{"formula": "NH2NH on Ir(100)", "xc": "rev-vdW-DF2", "total net Bader charge summed over the adsorbate atoms [e]": -0.14, "adsorption-induced work function change at a coverage of one adsorbate per 1.19 nm² [eV]": -1.02, "largest harmonic frequency of the adsorbed species [1/cm]": 3343}
{"formula": "CHC(O)O on Rh(100)", "xc": "rev-vdW-DF2", "total net Bader charge summed over the adsorbate atoms [e]": -0.76, "adsorption-induced work function change at a coverage of one adsorbate per 1.16 nm² [eV]": 0.59, "largest harmonic frequency of the adsorbed species [1/cm]": 2964}
{"formula": "N2O(ads) on PF3-precovered Ru(0001) with a PF3 areal density of 2.9 × 10^14 cm⁻²", "case": "slab cell with a surface area of 1.02 nm²", "xc": "rev-vdW-DF2", "total net Bader charge summed over the adsorbate atoms [e]": -1.16, "ΔΦ_ads [eV]": 0.14, "largest harmonic frequency of the adsorbed species [1/cm]": 854}
{"formula": "Al(C2H5)2 adsorbed on Al/Ru-terminated RuAl(110)", "xc": "rev-vdW-DF2", "total net Bader charge summed over the adsorbate atoms [e]": 0.70, "adsorption-induced work function change at a coverage of one adsorbate per 1.01 nm² [eV]": -0.48, "largest harmonic frequency of the adsorbed species [1/cm]": 2982}
{"formula": "MoF5 adsorbed on Mo(110) precovered with 10.7 F per nm²", "case": "1.12 nm² cell", "xc": "rev-vdW-DF2", "remark": "the layer rearranges into a higher form than its reference, and a lower one may exist; an adsorbed state may be short-lived; it may split as it lands; the layer has a lower arrangement that the search missed", "total net Bader charge summed over the adsorbate atoms [e]": -1.21, "ΔΦ_ads [eV]": 1.10, "largest harmonic frequency of the adsorbed species [1/cm]": 618}